Simulation summary

Task: estimate the LDA result for Fe2I2O4Sr3 in I4/mmm.
Answer: mean density of states in a window of roughly ±0.4 eV centred on EF 0.408 states/eV per atom, spin polarization ratio near the Fermi energy -73.38 % and maximum atom-resolved spin moment 2.875 μ_B